DFT results

* ordered Ge0.125Si0.875 in Pm, monoclinic, N_Ge defect, 1 in 4: r²SCAN (remark: doubtful: it includes the strain energy of another functional's geometry) substitution energy 1.2 eV